A15 W, substitutional titanium impurity (14-fold site), 3.12% Ti doping by TASK => density of states within about 0.4 eV of the Fermi energy 0.380 states/eV per atom
TiRb$_{2}$F$_{5}$ in P4/mmm, No. 123, chlorine incorporated on the fluorine sublattice (2-fold site), 1 of 20 replaced by r2SCAN meta-GGA => density of states within about 0.4 eV of the Fermi energy 0.262 states/eV per atom, spin polarization around the Fermi energy 100 %, total magnetization of the cell 4 Bohr magnetons, highest spin magnetic moment among all atomic sites 0.783 Bohr magnetons
Rh$_{3}$Ca$_{2}$P in R-3m, No. 166, neutral calcium monovacancy, 24 atoms/cell by r²SCAN+SOC => density of states within about 0.4 eV of the Fermi energy 0.491 states/eV per atom
Pt$_{3}$HfS$_{3}$Se$_{5}$ in Cm, No. 8, neutral selenium monovacancy (site 2 of 5), 24 atoms/cell by rVV10 (remark: doubtful: it relaxed to a cell whose proportions differ from the given one's by over 8%) => density of states within about 0.4 eV of the Fermi energy 0.273 states/eV per atom